Compound; Symmetry; Case; Method; Remark; Result
L12 VRh3; -; bismuth dopant on a rhodium site (Bi_Rh), site fraction 1/24; r2SCAN meta-GGA; -; energy of substitution 1.65 eV
NbCoSi; P4/nmm; Ga substituting for Si, 1 in 8; HSE06 hybrid DFT; doubtful: it includes the strain energy of another functional's geometry; energy of substitution 1.44 eV
MgCdHg2Se4; P3m1; neutral lithium interstitial (Li_i), 32-atom supercell, referenced to the pure elements; DFT (PBEsol); -; defect formation energy -0.79 eV
V5Cr4; I4/mmm; (100) surface, 8.7 Å film; HSE06 hybrid DFT; doubtful: it includes the strain energy of another functional's geometry; surface energy σ 3.65 J/m²
ordered InTe0.5Se0.5; P3m1; neutral vacant selenium site (VSe) (site 1 of 2), 32-atom supercell, referenced to the pure elements; DFT-LDA; doubtful: it includes the strain energy of another functional's geometry; defect formation energy 2.79 eV
Cs2HfBrCl4I; I4mm; -; r2SCAN meta-GGA; doubtful; conduction-band effective mass 1.78 m₀
Ba2ZrTiN4; P4mm; carbon dopant on a nitrogen site (CN) (next to 1 Zr), site fraction 1/16; DFT (PBEsol); doubtful; total spin moment per cell 1 μ_B
RhCoAl2; Fm-3m; (110) slab, thickness t = 12.3 Å; MS-B86bl; -; computed Eg 0.00 eV
TiWNi2Si2; P2_1/m; (010) slab, thickness t = 7.2 Å; HISS; -; WF 4.71 eV
Ti3Nb2C4; C2/m; (001) surface, 19.6 Å film; DFT-LDA; doubtful: it includes the strain energy of another functional's geometry; surface energy σ 2.87 J/m²
MoCrC; P3m1; neutral Cr vacancy, 27-atom cell; r2SCAN meta-GGA; -; DOS near EF (about ±0.4 eV) 0.634 states/eV per atom
LaNiRuGe2; I-4m2; -; optB88-vdW; doubtful: it includes the strain energy of another functional's geometry; E_form -0.58 eV/atom
Ta2TiNb3Pt2; C2; -; SOGGA; -; "DOS near EF (about ±0.4 eV) 0.852 states/eV per atom; Ta3Nb3Pt2–Ti3Nb3Pt2 mixing energy (R32 endmembers as reference) -9.484 meV/atom"
BaBi2F12; P-1; -; PBEsol+D3(BJ); -; conduction-band effective mass 0.90 m₀
1T-hafnium(IV) telluride; P-3m1; sodium dopant on a hafnium site (NaHf), site fraction 1/9; r2SCAN+D3(BJ); -; "a-axis length 3.998 Å; cell length c 6.629 Å; mean distance between the dopant and its 6 nearest neighbours 3.034 Å; relative change in mean atomic volume -0.755 %"
In4NAs3; P2_1; neutral vacant indium site (VIn) (site 2 of 4), simulation box of 32 atoms; DFT (PBEsol); doubtful: the result may have an error that comes from the set-up or the analysis; average outward displacement of the defect's nearest neighbors 0.508 Å
Sc4AsTe4; C2/m; neutral vacant tellurium site (VTe) (5-fold site), 27-atom supercell, referenced to the pure elements; HSE06 hybrid DFT; doubtful: it includes the strain energy of another functional's geometry; defect formation energy 3.84 eV
Ti2TaMoS8; Imm2; -; optPBE-vdW; doubtful: the average over energy may be far from the value at the Fermi level itself, and can even change the other way; DOS near EF (about ±0.4 eV) 0.444 states/eV per atom
YB6; Pm-3m; Ta substituting for Y, 1 in 4; r2SCAN meta-GGA; doubtful: it includes the strain energy of another functional's geometry; energy of substitution 4.71 eV
Nb5Pd4Au; P4/mmm; (110) surface, 7.9 Å film; BEEF-vdW; -; WF 4.41 eV
Sc2Pd2Sn; P4/mbm; (100) slab, thickness t = 7.5 Å; DFT (PBEsol); -; WF 3.61 eV
Ag4TiTe4; I-42m; bismuth dopant on a titanium site (BiTi), site fraction 1/4; DFT-LDA; doubtful: it includes the strain energy of another functional's geometry; energy of substitution 2.97 eV
K3ZnF6; I4/m; barium dopant on a potassium site (BaK) (8-fold site), site fraction 1/9; HSE06 hybrid DFT; -; energy of substitution -6.88 eV
MgZn3SSe3; Cm; (010) slab, thickness t = 8.0 Å; r2SCAN+D4; -; E_vac − E_VBM 6.26 eV